Computed values

CuZn4O5 (I-4m2); DFT-r2SCAN; density: 5.715 g/cm³; mean distance to the nearest neighbour: 1.968 Å; lattice constant a: 3.200 Å; lattice constant c: 22.99 Å; mean distance from the Cu site to its 4 nearest neighbours: 1.968 Å
TaMoN2Br2 (P-6m2); PBE+D3(BJ); density: 8.555 g/cm³; mean distance to the nearest neighbour: 2.363 Å; lattice constant a: 3.086 Å; lattice constant c: 10.94 Å; mean distance from the Ta site to its 6 nearest neighbours: 2.624 Å
Ag2Y (Fd-3m); DFT (LDA); density: 8.500 g/cm³; mean distance to the nearest neighbour: 2.920 Å; lattice constant a: 7.809 Å; mean distance from the Ag site to its 6 nearest neighbours: 2.761 Å
Ba3Hf3Al2P2 (P-4m2); DFT-PBE; density: 5.036 g/cm³; mean distance to the nearest neighbour: 2.834 Å; lattice constant a: 4.770 Å; lattice constant c: 15.41 Å; mean distance from the P site to its first shell of neighbours: 2.460 Å